First-principles data

the reactant complex of the gas-phase abstraction Rh(MeCp)(chd) + Cl → Rh(cyclo[CH2CHCHCHCHCH])(MeCp) + HCl, doublet; chd: 1,3-cyclohexadiene by ωB97M-V//ωB97X-D3(BJ) (remark: not checked against measurements) -> enthalpy relative to the separated reactants at 298 K -183.7 kJ/mol
amorphous Al2O3 on amorphous InGaZnO4, O atom (bonded to 3 Al at 1.77 to 1.83 Å; 2.3 Å from the defect's centre; 4.7 Å into the amorphous Al2O3 from the interface) at an O vacancy (charge 0; 4.3 Å into the amorphous Al2O3 from the interface) in a stack by HSE06 hybrid DFT (remark: one small model of the interface) -> IAO partial charge on O in the ground state -0.91 e